{"compound": "intermediate of the gas-phase oxidative addition Rh(MeCp) + SiHCl3 → RhH(SiCl3)(MeCp)", "system": "S = 1, with both the original and the newly formed bonds", "method": "r²SCAN-D4//ωB97X-D3(BJ)", "remark": "not checked against measurements", "enthalpy at 298 K relative to the separated reactants [kJ/mol]": -182.1}
{"compound": "Al(CH3)2Cl on the Al-precovered (15.8 atoms nm⁻²), Al/Rh-terminated RhAl(110) surface", "system": "1.01 nm² of surface per periodic cell", "method": "rev-vdW-DF2", "shortest bond from adsorbate Al to surface Al [Å]": 2.78, "shortest bond from adsorbate Cl to surface Al [Å]": 2.30, "longest Al-C bond length within the adsorbate [Å]": 1.98, "Al-Cl bond length within the adsorbate [Å]": 2.42}
{"compound": "heavily doped InSb (F-43m) with 1.56% substitution of In by Si ([Si] = 2.3×10²⁰ cm⁻³)", "system": "periodically repeated neutral impurity, at the pure host's r2SCAN+rVV10 lattice constants, SOC not included", "method": "TASK on r²SCAN geometries", "remark": "not checked against measurements", "Fermi level above the conduction band edge (undoped host with as many electrons in rigid bands) [eV]": 0.899, "density of states at the Fermi level (undoped host with as many electrons in rigid bands) [per eV per cm³]": 1.9e+21}
{"compound": "clean Ru(0001)", "system": "band of the symmetric Ru-O stretch of O bonded to three Ru (the lower in wavenumber of 2 such; one mode per cell) at the reacting site after the step RuO4 → RuO3* + O*, cell covering 1.0 square nanometres", "method": "rev-vdW-DF2", "remark": "the product may have lower forms", "mean length of the stretching bonds [Å]": 1.985}
{"compound": "beta-Si3N4", "system": "Nb_{Si} defect, charge -1, spin 1, about Cs symmetry, nucleus: Si with 4 N at 1.66 to 1.76 Å, 3.03 Å from the atom with the most spin, mean of 2 alike", "method": "PBEsol on HSE06 geometries", "remark": "the isotropic part lacks core polarization", "isotropic ²⁹Si hyperfine coupling a [MHz]": -18.0, "axial ²⁹Si hyperfine coupling b (A∥ = a + 2b) [MHz]": -0.85}
{"compound": "amorphous In-Ga oxide (In:Ga = 1:2)", "system": "O atom (of a hydroxyl; neighbours Ga at 1.89 Å (which has 5 O), In at 2.22 Å (6 O); H at 0.995 Å; 0.99 Å from the defect) at interstitial H (charge +1; as a hydroxyl; nearest metals Ga at 2.4 Å, Ga at 2.5 Å, In at 2.6 Å, In at 2.9 Å and In at 3.1 Å), 1 eV broadening, energy scale calibrated to ZnO's measured peak", "method": "r²SCAN with half a core hole", "remark": "not checked against measurements; a learned potential made the glass", "peak cross-section of the O K-edge absorption (the only peak) [Mb]": 1.75}
{"compound": "BN", "space_group": "#216", "system": "Si_{B} defect, overall spin moment 1 μB when the defect charge is 0, 0 μB when it is -1", "method": "DD-r²SCAN", "remark": "one charge is never the lowest (negative U); such values missed their lab check", "relaxation energy (charge 0, from the geometry of charge -1) [eV]": 3.14, "Huang Rhys factor (charge 0, from the geometry of charge -1)": 33, "effective phonon energy (charge 0, along the 0/-1 configuration coordinate) [meV]": 92, "effective phonon energy (charge -1, along the 0/-1 configuration coordinate) [meV]": 90, "emission width at 0 K (hole capture at charge -1) [eV]": 0.95}
{"compound": "m-ZrO2(-111) fluorinated to 18.0 F per nm²", "system": "reaction ZrH2* + F* + SiH4(g) → ZrH3* + SiH3F(g) at a top Zr atom (originally bonded to 6 F; already out on the surface, 6.4 Å from its lattice site), 1.33 nm² cell of a rebuilt version of the surface", "method": "rev-vdW-DF2//r²SCAN+rVV10", "remark": "not checked against measurements; includes a rearrangement of the surface; the surface has many rebuilt forms, and lower ones may exist; the surface is metastable, as it has a lower form", "reaction energy of the ligand's uptake [eV]": 0.52}
{"compound": "Zn at the Rh(111)‖3C-SiC(111) coincidence interface, SiC being Si-terminated", "system": "1 solute per 0.75 nm², 4:3 surface unit cell match, twist angle 30°, SiC strain 0.7% and 0.7%", "method": "DFT-PBEsol", "remark": "the same calculation in r2SCAN missed its lab check; an idealized interface, with no sites tried inside the SiC; the conductor would break within itself first", "Rice-Wang change in the work of separation per solute atom (negative if embrittling) (solute on the Rh fracture surface) [eV]": -0.50}
{"compound": "amorphous In-Ga-Zn-O (In:Ga:Zn = 2:1:2)", "system": "O atom (neighbours Ga at 1.83 Å (which has 4 O), Zn at 1.97 Å (3 O), In at 2.13 Å (4 O); 2.75 Å from the defect) at an O vacancy (charge 0; the missing O was bonded to 2 In and 1 Zn; nearest metals In at 1.7 Å, In at 1.9 Å, Zn at 2.0 Å, Zn at 2.9 Å and Ga at 3.6 Å), broadening = 1 eV, energy calibrated to expt. ZnO peak", "method": "LAK with a full core hole on r²SCAN geometries", "remark": "such values missed their lab check; a learned potential made the glass", "onset of the O K-edge absorption (where the cross-section reaches 0.25 Mb) [eV]": 531.85, "centroid of the O K-edge absorption (over 528 to 548 eV) [eV]": 538.09, "peak energy of the O K-edge absorption (1st of 3 peaks) [eV]": 534.5, "peak energy of the O K-edge absorption (2nd of 3 peaks) [eV]": 536.4, "peak energy of the O K-edge absorption (3rd of 3 peaks) [eV]": 544.7}
{"compound": "sapphire (Al2O3)", "system": "Hf_{Al}-Ca_{Al} complex, charge +1, spin 1/2, about C1 symmetry, nucleus: Ca with 6 O at 2.06 to 2.41 Å, part of the defect, 4.07 Å from the atom with the most spin", "method": "PBEsol on HSE06 geometries", "quadrupole coupling eQVzz/h of ⁴³Ca [MHz]": -5.56, "net spin on the atom (in its Voronoi cell) [electrons]": 0.018}
{"compound": "first transition state of the Si-N bond-breaking wet-etch reaction between aqueous HF and Si(OH)3-NH2 (SiN_x cluster model)", "system": "4 further explicit waters, etchant at 1 mol/L, associative path; at this point: Si-F forms", "method": "ωB97M-V/SMD//B3LYP-D4", "Si-N Wiberg bond order (bond to the leaving group)": 0.49, "intrinsic atomic orbital charge on the central Si [e]": 1.90, "intrinsic atomic orbital charge on the leaving N [e]": -0.78, "Si-F Wiberg bond order (forming bond)": 0.16}
{"compound": "HCOOH* on hfac-precovered Ir(211) (1.6 hfac/nm²)", "system": "1.82 nm² cell, hfac: hexafluoroacetylacetonate", "method": "optB88-vdW//rev-vdW-DF2", "remark": "the same calculation in rev-vdW-DF2 missed its lab check on clean surfaces", "adsorption energy (negative if bound) [eV]": -1.45}
{"compound": "argutite (GeO2)", "system": "V_{O}-F_{O} complex, charge 0, spin 1/2, about C2v symmetry, nucleus: O with 3 Ge at 1.85 to 1.87 Å, 1.87 Å from the atom with the most spin, mean of 2 alike", "method": "DFT-HSE06", "isotropic ¹⁷O hyperfine coupling a [MHz]": -56.5, "axial ¹⁷O hyperfine coupling b (A∥ = a + 2b) [MHz]": -8.48, "quadrupole coupling eQVzz/h of ¹⁷O [MHz]": 7.42, "field-gradient asymmetry η": 0.27, "net spin on the atom (in its Voronoi cell) [electrons]": 0.052, "net s spin on the atom (in its PAW sphere) [electrons]": 0.006}
{"compound": "amorphous In-Ga-Zn-O (In:Ga:Zn = 2:1:1)", "system": "O atom (bonded to 1 In, 1 Ga and 2 Zn; 3.04 Å from the defect) at an O vacancy holding one H (charge -1; as H on metal; the missing O was bonded to 1 Ga and 2 Zn; nearest metals Zn at 1.6 Å, Ga at 1.6 Å, Zn at 2.6 Å, Zn at 2.7 Å and Zn at 3.4 Å)", "method": "DFT-r2SCAN", "remark": "not checked against measurements; a learned potential made the glass; it may ionize in a larger cell; metals trap two of the electrons, and in HSE06 such forms are almost never as stable as charge +1; without the cell's charged background, about 0.2 eV higher per unit of positive charge; with the core hole its sign may differ", "initial-state O 1s binding-energy shift (relative to its element's mean in the defect-free film) [eV]": 0.23, "initial-state O 1s binding-energy shift (relative to the same atom without the defect) [eV]": -0.12}
{"compound": "Nb4 cluster adsorbed on clean GaN(10-10)", "system": "best structure from the search, no reaction with the substrate", "method": "HSE06+D3(BJ)//r²SCAN+rVV10", "remark": "the same calculation in r2SCAN+rVV10 missed its lab check; the intact adatom is only metastable; the flat form isn't level", "binding energy per atom against isolated adatoms (positive if bound) [eV]": 0.58}
{"compound": "one W atom on free-standing monolayer 1T-TiS2 with one S vacancy in the upper face", "method": "rev-vdW-DF2 on r²SCAN+rVV10 geometries", "remark": "not checked against measurements; a lower path may be missing; a trap on the path costs more to leave; assumes that the spin changes freely", "barrier to pass through the sheet from where it lands (from above) [eV]": 0.64, "barrier to pass through the sheet from where it lands (from below) [eV]": 1.13}
{"compound": "amorphous In-Ga-Zn-O (In:Ga:Zn = 3:1:1)", "system": "In atom (neighbours O at 2.10, 2.11, 2.12, 2.17 and 2.27 Å; nearest metal Ga at 2.85 Å; 2.8 Å from the defect) at interstitial H (charge +1; as a hydroxyl; nearest metals Zn at 2.4 Å, In at 2.6 Å, In at 2.7 Å, In at 2.8 Å and In at 3.4 Å)", "method": "LAK ΔSCF on r²SCAN geometries", "remark": "not checked against measurements; a learned potential made the glass; without the cell's charged background, about 0.2 eV higher per unit of positive charge", "core-level In 3d binding-energy shift (relative to its element's mean in the defect-free film) [eV]": 0.27}
{"compound": "Hf(cyclo[CCHCHCHCH])(CH3)2Cp adsorbed on Si-terminated HfSi(210) (axes b < c < a)", "method": "optB88-vdW//rev-vdW-DF2", "remark": "the same calculation in rev-vdW-DF2 missed its lab check; an adsorbate's ring lies on the surface, and has nearly left its metal", "formation energy (against Hf(s), CH4(g) and H2(g)) [eV]": 9.30}
{"compound": "amorphous In-Ga-Zn oxide (In:Ga:Zn = 10:1:1)", "system": "In atom (bonded to 6 O; 3.89 Å from the defect) at interstitial H (charge -1; as a hydroxyl; nearest metals Ga at 2.5 Å, In at 2.7 Å, In at 2.9 Å, In at 2.9 Å and In at 2.9 Å)", "method": "DFT-r2SCAN", "remark": "not checked against measurements; a learned potential made the glass; metals trap two of the electrons, and in HSE06 such forms are almost never as stable as charge +1; without the cell's charged background, about 0.2 eV higher per unit of positive charge; with the core hole its sign may differ", "initial-state In 1s binding-energy shift (relative to its element's mean in the defect-free film) [eV]": -1.12, "initial-state In 1s binding-energy shift (relative to the same atom without the defect) [eV]": -0.17}
{"compound": "gas-phase dissociative electron attachment e⁻ + WOCl4(NCMe) → WCl4(NCMe)⁻ (rearranged) + O", "system": "NCMe: acetonitrile", "method": "ωB97M-V//ωB97X-D3(BJ)", "remark": "not checked against measurements", "thermochemical threshold energy at 0 K [eV]": 3.34}
{"compound": "InF3(01-12)", "system": "reaction In(THF)* + 3 F* → In vacancy + InF3(THF)(g) at a top In atom (originally bonded to 6 F), 1.17 nm² cell", "method": "ωB97M-V//r²SCAN+rVV10", "remark": "not checked against measurements", "desorption energy of the etch product [eV]": 4.56}
{"compound": "2H-MoS2", "system": "Ti_{Mo}-O_{S} complex, 2H polytype, at the measured lattice, charge -2, Cs symmetry, local vibrational mode: the highest of 3", "method": "DFT-r2SCAN", "harmonic wavenumber [cm-1]": 551, "harmonic wavenumber (¹⁸O in place of ¹⁶O at the defect's O) [cm-1]": 526}
{"compound": "La/Cl co-doped o-ZrO2 (nonpolar Pbcn, La on 6.25% of cation sites, Cl on 3.12% of anion sites)", "system": "stress-free, Zr30La2O62Cl2 SQS supercell, one configuration", "method": "r²SCAN+rVV10", "volume per cation site [Å³]": 36.77}
{"compound": "4-layer stack of MoSi2N4 in AbBcBbA CaAbAaC AbBcBbA BcCaCcB stacking", "system": "stacking listed bottom to top, anions in uppercase", "method": "DFT (LDA)", "remark": "not checked against measurements", "valence band maximum relative to the vacuum above [eV]": -5.251, "conduction band minimum relative to the vacuum above [eV]": -3.813}
{"compound": "V at the Σ3 (112)[1-10] symmetric tilt grain boundary in fcc Cu", "system": "one solute atom per 0.63 nm²", "method": "DFT-PBEsol", "remark": "only its sign in r2SCAN was checked against measurements", "Rice-Wang change in the work of separation per solute atom (negative if embrittling) (solute left where the cleavage finds it) [eV]": 0.30}
{"compound": "La2O3 in the amorphous state", "system": "reaction La-O + H2O → La-OH + H-O of one molecule with one La-O bond, one typical site: 2.34 Å bond, attacked La with 7 O neighbors, leaving O with 4 La neighbors, angles to the bond 96°, 102° and 102°", "method": "PBE0-D3(BJ) on r²SCAN+rVV10 geometries", "remark": "a learned potential made the glass; the attacked bond doesn't fully break", "computed gap of the cell at Γ (at the transition state) [eV]": 5.69}
{"compound": "amorphous In-Ga oxide (In:Ga = 3:1)", "system": "O atom (bonded to 4 In; 2.70 Å from the defect) at an O vacancy holding one H (charge -1; as H on metal; the missing O was bonded to 4 In; nearest metals In at 1.7 Å, In at 2.3 Å, In at 2.4 Å, In at 2.7 Å and In at 3.2 Å)", "method": "HSE06 on r²SCAN geometries", "remark": "such values missed their lab check; a learned potential made the glass; it may ionize in a larger cell; metals trap two of the electrons, and in HSE06 such forms are almost never as stable as charge +1", "quadrupole coupling C_Q of ¹⁷O [MHz]": 3.00}
{"compound": "InP", "space_group": "#216", "system": "decohesion between adjacent (100) planes", "method": "DFT-r2SCAN", "remark": "this method missed its lab check; the clean faces are a reconstruction, which may need heat to form; may depend on the slab's thickness; leaves out plastic flow and lattice trapping", "Griffith mode-I fracture toughness (lowest over the crack front's directions) [MPa m^0.5]": 0.413, "Griffith mode-I fracture toughness (highest over the crack front's directions) [MPa m^0.5]": 0.424}
{"compound": "anatase (TiO2)", "system": "Y_{Ti}-N_{O} complex, charge -1, spin 1/2, about C2v symmetry, nucleus: O with 3 Ti at 1.92 to 1.99 Å, 2.7 Å from the atom with the most spin, mean of 4 alike", "method": "DFT-HSE06", "remark": "this charge is never the stable one", "isotropic ¹⁷O hyperfine coupling a [MHz]": -12.6, "axial ¹⁷O hyperfine coupling b (A∥ = a + 2b) [MHz]": -6.44, "quadrupole coupling eQVzz/h of ¹⁷O [MHz]": -1.01, "field-gradient asymmetry η": 0.76, "net spin on the atom (in its Voronoi cell) [electrons]": 0.039, "net s spin on the atom (in its PAW sphere) [electrons]": 0.002}
{"compound": "TaSi2", "space_group": "#180", "system": "isolated 0.66 nm thick (0001) slab, 3-layer slab at 300 K, current in the [11-20] direction", "method": "DFT-r2SCAN", "remark": "not checked against measurements", "ballistic conductance per width [G₀/nm]": 6.46, "ballistic conductance per cross-sectional area [×10¹⁵ S/m²]": 0.763, "ratio to the bulk's ballistic conductance per area": 2.04, "ratio to the bulk's conductivity (at the same constant relaxation time)": 1.82}
{"compound": "amorphous Ga2O3", "system": "Ga atom (bonded to 5 O; 3.30 Å from the defect) at an O vacancy holding two H (charge 0; as two H on metals; the missing O was bonded to 3 Ga; nearest metals Ga at 1.8 Å, Ga at 1.9 Å, Ga at 2.0 Å, Ga at 2.8 Å and Ga at 3.2 Å)", "method": "LAK on r²SCAN geometries", "remark": "such values missed their lab check; a learned potential made the glass", "quadrupole coupling C_Q of ⁷¹Ga [MHz]": -11.6}